GeMgO₄Sn₂ (space group #6) by r2SCAN (remark: doubtful: it includes the strain energy of another functional's geometry) -> ΔH_mix relative to MgSn₃O₄ (Amm2) and MgGe₃O₄ (Amm2) 8.951 meV per atom